At the r2SCAN meta-GGA level, RbTa3O8 (P21/m) (no spin) shows an enthalpy of formation of -2.91 eV/atom.

According to r2SCAN meta-GGA, NiSi (Pmmn, #59) has an enthalpy of formation of -0.41 eV/atom. When NiSi (Pnma) is measured, the formation enthalpy is -85.3 kJ/mol (298 K).

According to r2SCAN meta-GGA, Cu₂Pt₅ (C2/c, #15) has an enthalpy of formation of -0.07 eV/atom.

According to r2SCAN meta-GGA, AlB2-type ZrB₂ (spin-unpolarized) has an enthalpy of formation of -1.06 eV/atom. Measurements on ZrB2 (P6/mmm) find a formation enthalpy of -322.59 kJ/mol (298 K).